## Zn3AuAg2 (R-3m)
PBEsol results
lowest ω_opt(Γ) (< 0 if imaginary): -37.47 1/cm

## GaIn3Sc3N7 (R3m), +1% biaxial strain parallel to (0001), zero out-of-plane strain
r2SCAN results
lowest ω_opt(Γ) (< 0 if imaginary): 63.55 1/cm
average high-frequency dielectric constant: 8.903
n_avg (long-wavelength limit, mean over directions): 2.984

## InGa2Al2P5 (I-4m2), on the lattice of InGa2Al2As5
HSE06 results
lowest ω_opt(Γ) (< 0 if imaginary): 72.52 1/cm

## HgNiYGe2 (I-4m2), +2.25% (001) biaxial strain
r2SCAN results
lowest ω_opt(Γ) (< 0 if imaginary): -31.68 1/cm

## WRu2Zn (Fm-3m), at 2.5 GPa
r2SCAN results
lowest ω_opt(Γ) (< 0 if imaginary): 143.8 1/cm

## SnPtS2Se2 (P-3m1), +2% biaxial strain in the (0001) plane
rev-vdW-DF2 results
remark: doubtful: it relaxed to a cell whose proportions differ from the given one's by over 8%
lowest ω_opt(Γ) (< 0 if imaginary): 33.43 1/cm

## hexagonal ZnTe (P6_3mc), +2.4% biaxial strain parallel to (10-10), zero out-of-plane strain
PBEsol results
lowest ω_opt(Γ) (< 0 if imaginary): 42.87 1/cm

## CoCr2 (Fd-3m)
HSE06 results
lowest ω_opt(Γ) (< 0 if imaginary): -285.9 1/cm

## kawazulite (Bi2Te2Se), under +1.8% shear between [11-20] and [1-100]
HSE06+D3(BJ) results
lowest ω_opt(Γ) (< 0 if imaginary): 41.15 1/cm

## Mg3BeS4 (I-42m)
PBEsol results
lowest ω_opt(Γ) (< 0 if imaginary): 127.7 1/cm

## Ga2SSe2 (I41md)
PBEsol results
lowest ω_opt(Γ) (< 0 if imaginary): 53.99 1/cm
average high-frequency dielectric constant: 5.812
average κL at room temperature: 2.022 W/(m·K)
phonon thermal conductivity κph in the plane normal to c at room temperature: 2.152 W/(m·K)
c-axis lattice thermal conductivity at room temperature: 1.760 W/(m·K)
lattice thermal conductivity (κxx + κyy + κzz)/3 at room temperature with one isotope per element: 2.037 W/(m·K)

## Al2GaSc2N5 (I-4m2)
PET-OMAD-S+D3(BJ) (machine-learned potential) results
lowest ω_opt(Γ) (< 0 if imaginary): 90.64 1/cm

## Zr3Ti3Ge2Sb (P-62m)
r2SCAN results
lowest ω_opt(Γ) (< 0 if imaginary): 107.6 1/cm

## CuNiRhSi (F-43m)
PET-OMat-S (machine-learned potential) results
lowest ω_opt(Γ) (< 0 if imaginary): 173.6 1/cm

## MgZn4S3Te2 (Imm2)
r2SCAN results
lowest ω_opt(Γ) (< 0 if imaginary): 42.22 1/cm
average high-frequency dielectric constant: 5.982
n_avg (long-wavelength limit, mean over directions): 2.446

## Na3TeO3F3 (R3)
MACE-MPA-0+D3(BJ) (machine-learned potential) results
lowest ω_opt(Γ) (< 0 if imaginary): 125.3 1/cm

## RbKSb2S4 (C2)
PBEsol results
lowest ω_opt(Γ) (< 0 if imaginary): 42.27 1/cm

## Ca3SrS4 (P4/mmm), ε_[110] = +1.5%, uniaxial
LDA results
lowest ω_opt(Γ) (< 0 if imaginary): 72.29 1/cm

## Ga5P2AsSb2 (I-4m2)
r2SCAN results
lowest ω_opt(Γ) (< 0 if imaginary): 50.05 1/cm

## AlIn3PAs3 (R3m)
PBEsol results
lowest ω_opt(Γ) (< 0 if imaginary): 36.09 1/cm

## ZnGaScO4 (R3m)
PBEsol results
lowest ω_opt(Γ) (< 0 if imaginary): 100.7 1/cm
average high-frequency dielectric constant: 4.456
n_avg (long-wavelength limit, mean over directions): 2.111
Δn (ne − no): -0.022

## GaMnInF6 (P312), +3% (0001) biaxial strain
PBEsol0 results
lowest ω_opt(Γ) (< 0 if imaginary): 49.48 1/cm

## γ-H4NBr (P4/nmm), +1.5% uniaxial strain along [100]
LDA results
lowest ω_opt(Γ) (< 0 if imaginary): 73.55 1/cm

## ilmenite SnCdO3 (R-3)
PET-OMAD-S (machine-learned potential) results
lowest ω_opt(Γ) (< 0 if imaginary): 100.8 1/cm
average κL at room temperature: 6.491 W/(m·K)
phonon thermal conductivity κph in the plane normal to c at room temperature: 7.122 W/(m·K)
c-axis lattice thermal conductivity at room temperature: 5.228 W/(m·K)
lattice thermal conductivity (κxx + κyy + κzz)/3 at room temperature with one isotope per element: 6.581 W/(m·K)